Simulation summary

According to rev-vdW-DF2//r2SCAN+rVV10, the reaction N-H* + SiH2I2 → N-SiHI2* + H2 (first ligand exchange) on β-Si3N4(0001) with 6.0 NH2 and 6.0 NH per nm² (1.50 nm² cell) (remark: r2SCAN+rVV10 missed its lab check on barriers) has a transition-state energy above the adsorbed reactants of 1.40 eV, an energy of the activated complex with the isolated reactants taken as zero of 0.79 eV, an E(TS) − E(adsorbed products) of 1.88 eV and an effective barrier with desorption included (largest climb from any state to a later one along the reaction path) of 1.40 eV. At the RPBE//r2SCAN+rVV10 level, the reaction AsH3(g) → AsH2* + H* (dissociative adsorption) at the two atoms of one dimer (bare Si and bare Si) on otherwise Br-covered Si(001)-2×1 (2.36 nm² cell) (remark: r2SCAN+rVV10 missed its lab check on barriers) shows a transition-state energy relative to the adsorbed state of 0.48 eV, a ΔE‡ measured from the infinitely separated reactants of 0.07 eV and an Ea,rev of 1.86 eV. At the HSE06-D3(BJ)//r2SCAN+rVV10 with a ωB97M-V cluster correction level, the reaction GeCl4(g) → GeCl3* + Cl* (dissociative adsorption; GeCl3 goes to the Ge atom and Cl to the Si atom) at the two atoms of one dimer (bare Si and bare Ge) on otherwise hydrogen-terminated Si(001) 2x1 surface (surface cell area 2.36 nm²) (remark: r2SCAN+rVV10 missed its lab check on barriers) shows a transition-state energy relative to the adsorbed state of 0.18 eV, a ΔE‡ measured from the infinitely separated reactants of -0.39 eV, an Ea,rev of 2.87 eV and a max(Ej − Ei) over all states i and later states j of the reaction path of 0.18 eV. At the optB88-vdW//r2SCAN+rVV10 level, the reaction RuO4 → RuO4* (between the inhibitors) at a full inhibitor layer of benzotriazole (bound by benzotriazole → C6H4N3* + ½ H2; 5.0 per nm²), less one molecule per cell, on bare (100) face of TiN (1.78 nm² surface unit cell) (remark: not checked against measurements; the adsorbed precursor is ionized, so this holds only at about one per cell; the top may be a constrained point on the way into the layer) shows a ΔE‡ (from the adsorbed state) of 0.95 eV. According to rev-vdW-DF2//r2SCAN+rVV10, the etch step (*O)2Si(OH)2 + H2O(g) → (*O)Si(OH)3 + *OH (H2O breaking the Si-O back bond, with a neighbouring group of the surface as the proton's relay; once the site has reacted with 1 H2O) on amorphous SiO2 surface bearing 4.1 OH per square nanometer (four-coordinate Si site, Si-O = 1.61/1.63/1.63/1.63 Å in the initial state, 1.63 Å bond dissociates, 1.45 nm² periodic cell) (remark: r2SCAN+rVV10 missed its lab check on barriers; one patch of a glass that a learned potential made; one site of one small amorphous model; the surface is metastable, as it has a lower form) has an intrinsic activation barrier (referenced to the adsorbed reactants) of 1.78 eV, a transition-state energy minus the sum of the isolated reactant energies of 1.06 eV and an Ea,rev of 1.37 eV. At the RPBE//r2SCAN+rVV10 level, the reaction O-H* + TaCl5 → O-TaCl4* + HCl (first ligand exchange) on amorphous Ta2O5 with 4.7 OH groups per square nanometer (surface cell area 1.27 nm²) (remark: r2SCAN+rVV10 missed its lab check on barriers; one patch of a glass that a learned potential made; other bonds change too) shows a transition-state energy relative to the adsorbed state of 0.41 eV, a ΔE‡ measured from the infinitely separated reactants of -0.77 eV, a reverse barrier from an intermediate of -0.05 eV and an overall reaction barrier, maximum energy rise from any state to a subsequent state, including product desorption of 0.41 eV. At the rev-vdW-DF2//r2SCAN+rVV10 level, the etch step HF(g) → F (on 1 Pt) + H (on 1 Pt) (HF breaking its H-F bond) on pristine Pt(111) surface (surface unit cell of 1.07 nm²) (remark: not checked against measurements; its electronic state is in doubt) shows a ΔE‡ relative to the adsorbed state of 0.78 eV, a relative energy of the transition state, with the separated reactants as zero of 0.63 eV, a reverse reaction barrier of 0.25 eV and a largest cumulative energy rise between any state and a later one on the reaction pathway of 0.78 eV. According to r2SCAN+rVV10, the reaction [C2F3O2]* + HfCp(NMe2)3 → NMe2* + [C2F3O2]Hf(C5H5)(NMe2)2* (HfCp(NMe2)3 = (cyclopentadienyl)tris(dimethylamido)hafnium) at a full inhibitor layer of CF3COOH (bound by CF3COOH → C2O2F3* + ½ H2; 6.3 per nm²) on pristine Ru(0001) (1.57 nm² surface unit cell) (remark: not checked against measurements; a surface atom is drawn up, over an unknown barrier; from a constrained structure, not a true saddle; the adsorbed precursor is ionized, so this holds only at about one per cell) has a ΔE‡ (from the adsorbed state) of 7.98 eV. According to optB88-vdW//r2SCAN+rVV10, the reaction C4H10O3P* + H2 → BuPO3H2 + H* at a full inhibitor layer of butylphosphonic acid (bound by BuPO3H2 + OH* → PC4H10O3* + H2O; 3.3 per nm²) on amorphous HfO2 surface bearing 6.7 OH groups per nm² (1.19 nm² surface unit cell) (remark: r2SCAN+rVV10 missed its lab check on layers' densities and losses; one patch of a glass that a learned potential made) has a ΔE‡ (from the adsorbed state) of 1.97 eV, a transition-state level, with the zero of energy at the separated reactants of 1.94 eV and a reaction energy from the separated reactants to the separated products of 3.79 eV. At the PBE0-D3(BJ) on r2SCAN+rVV10 geometries level, the reaction Si-C + NH3 → Si-NH2 + H-C of one molecule with one Si-C bond in amorphous silicon oxycarbide with 9% C and no H (modelled as Si42C10O64) (at one 1.97 Å bond picked as typical, with the attacked Si bonded to 3 O and 1 C, and the leaving C to 4 Si at angles of 100°, 110° and 111° to the bond) (remark: barely checked against measurements; the glass is a bond-switching model; other bonds change too; probably about 0.2 eV too low, to judge by coupled cluster on molecules; includes the molecule's move from another atom, where it may react more easily) shows an activation barrier ΔE‡ referenced to the molecule's most stable precursor state at the bond of 1.87 eV. At the optB88-vdW//r2SCAN+rVV10 level, the reaction C2H5S* → C2H4 + SH* at a full inhibitor layer of diethyl sulfide (bound by Et2S → C2H5S* + C2H5*; 2.6 per nm²) on bare Mo(110) (1.54 nm² cell) (remark: r2SCAN+rVV10 missed its lab check on layers' densities and losses; a higher saddle may lie on the way; the reference surface relaxed to a lower form; the saddle may be that of another motion) shows an activation energy barrier of 1.35 eV. At the rev-vdW-DF2//r2SCAN+rVV10 level, the reaction C2F3O2* → CF3* + CO2 at a full inhibitor layer of CF3COOH (bound by CF3COOH → C2O2F3* + ½ H2; 6.1 per nm²) on pristine Cu(111) (1.48 nm² surface unit cell) (remark: r2SCAN+rVV10 missed its lab check on layers' densities and losses; other bonds change too) shows an activation energy barrier of 2.69 eV and an energy change of reaction, with the gaseous product released from the surface of 0.91 eV. According to r2SCAN+rVV10, the etch step HF(g) → F (on 1 Ga) + H (on 1 O) (HF splitting its H-F bond, starting over Ga and O) on bare (010) surface of β-Ga2O3 (1.37 nm² supercell) (remark: not checked against measurements; no saddle was found; the surface is metastable, as it has a lower form) has an energy barrier measured from the path's initial state of 0.00 eV. At the RPBE//r2SCAN+rVV10 level, the reaction Si2H6(g) → Si2H5* + H* (dissociative adsorption) at the two atoms of one dimer (bare Ge and bare Ge) on adsorbate-free Ge(001)-(2×1) strained biaxially by −1.5% in the surface plane (surface cell area 2.48 nm²) (remark: r2SCAN+rVV10 missed its lab check on barriers) shows a transition-state energy relative to the adsorbed state of 0.38 eV, a ΔE‡ measured from the infinitely separated reactants of 0.81 eV, an Ea,rev of 1.49 eV and a max(Ej − Ei) over all states i and later states j of the reaction path of 0.81 eV. At the rev-vdW-DF2//r2SCAN+rVV10 level, the reaction N-AlCl2* + N2H4 → N-AlCl(NHNH2)* + HCl (co-reactant's ligand exchange; following N-H* + AlCl3 → N-AlCl2* + HCl; the grafted Al is bonded to one N and two NH2 of the surface) on AlN(10-10) fully covered by NH2 on the top Al sites and H on the top N sites, one per site (surface cell area 0.93 nm²) (remark: r2SCAN+rVV10 missed its lab check on barriers; a higher saddle may lie on the way) shows a transition-state energy relative to the adsorbed state of 0.84 eV, a ΔE‡ measured from the infinitely separated reactants of 0.22 eV, a reverse barrier from an intermediate of 0.65 eV and an overall reaction barrier, maximum energy rise from any state to a subsequent state, including product desorption of 1.85 eV. According to HSE06-D3(BJ)//r2SCAN+rVV10, the reaction SiH2Cl2(g) → SiHCl2* + H* (dissociative adsorption; SiHCl2 goes to the Sn atom and H to the Si atom) at the two atoms of one dimer (bare Si and bare Sn) on clean Si(001) 2×1 (surface cell area 2.36 nm²) (remark: r2SCAN+rVV10 missed its lab check on barriers; the saddle covers only part of the step) has a transition-state energy relative to the adsorbed state of 0.30 eV and a ΔE‡ measured from the infinitely separated reactants of -0.39 eV.